- RhCuIn3 (I4mm, No. 107): PBEsol average DOS within approximately ±0.2 eV of the Fermi level 0.390 states/eV per atom